- tetragonal BaSrTi2O6 (BST 50/50) in No. 123: r2SCAN meta-GGA EFG Vzz (Ba) 0.92 ×10²¹ V/m², Ba quadrupolar asymmetry parameter ηQ 0.00, absolute value of the nuclear quadrupole coupling constant of barium 5.26 MHz, highest zero-field quadrupole resonance frequency of the Ba nuclei 2.63 MHz, EFG Vzz (Sr) -0.43 ×10²¹ V/m², Sr quadrupolar asymmetry parameter ηQ 0.00
- Cs3SrNp2O9 in P3m1: r2SCAN+U calculated Eg (direct) 1.46 eV, calculated Eg (with SOC) 0.91 eV